First-principles data

Task: estimate the PBEsol result for a (100) film of Ti5Sn (about 8 Å thick, with Nb for the outermost Ti).
Answer: theoretical E_gap 0.00 eV

Task: estimate the PBEsol result for the (001) surface of Ta2Cr [I4/mmm] (14.5 Å film).
Answer: density of states within about 0.2 eV of the Fermi energy 0.911 states/eV per atom

Task: estimate the LDA result for La2Pt3AgGe4 [#21].
Answer: density of states within about 0.4 eV of the Fermi energy 0.476 states/eV per atom

Q: What does SevenNet-l3i5 (machine-learned potential) give for Ag substituting for Sn in Ni3Sn [P63/mmc] (1 in 6)?
A: The ΔE_sub is 1.38 eV.

Task: estimate the PBEsol result for a neutral missing hafnium atom in a sheet of HfVS2Se2 (vs. pure elements, 36 atoms/cell).
Answer: defect formation enthalpy ΔH_f 5.83 eV

Q: What does r2SCAN+SOC give for the (0001) Ti2VMo2 surface [#166] (film 18.0 angstroms in thickness)?
A: The density of states within about 0.2 eV of the Fermi energy is 1.182 states/eV per atom.

Task: estimate the SOGGA result for the (100) surface of Y5PtSe4 [I4/mmm] (8.0 Å film).
Answer: vacuum work function 3.16 eV

Task: estimate the r2SCAN result for the (11-20) PtCu2 surface [#164] (film 8.0 angstroms in thickness).
Answer: surface energy σ 1.96 J/m²